First-principles data

r²SCAN gives an O atom (bonded to 3 In; 3.97 Å from the defect) at an O vacancy with one H 2.5 Å away (charge -1; as H on metal; the missing O was bonded to 1 In and 2 Zn; the metals nearest to the vacant site are Zn at 1.2 Å, In at 1.9 Å, Zn at 2.8 Å, Ga at 3.1 Å and Ga at 3.4 Å) in low-density amorphous InGaZnO4 (5.24 g/cm³) (remark: not checked against measurements; a learned potential made the glass; metals trap two of the electrons, and in HSE06 such forms are almost never as stable as charge +1; without the cell's charged background, about 0.2 eV higher per unit of positive charge; with the core hole its sign may differ) an initial-state contribution to the O 1s binding energy shift from the average over O atoms in the defect-free film of -0.60 eV and an O 1s binding energy shift in the initial-state approximation, relative to the same atom without the defect of -0.11 eV. r²SCAN gives an O atom (bonded to 2 In and 2 Ga; 2.80 Å from the defect) at an O vacancy holding two H (charge +2; as one H on metal and a hydroxyl; the missing O was bonded to 2 Ga; nearest metals Ga at 1.8 Å, Ga at 2.0 Å, Ga at 2.7 Å, In at 3.3 Å and In at 3.5 Å) in non-crystalline In-Ga oxide of metal composition In:Ga = 1:2 (remark: not checked against measurements; a learned potential made the glass; without the cell's charged background, about 0.2 eV higher per unit of positive charge; with the core hole its sign may differ) an initial-state contribution to the O 1s binding energy shift from the average over O atoms in the defect-free film of 0.90 eV and an O 1s binding energy shift in the initial-state approximation, relative to the same atom without the defect of 0.26 eV.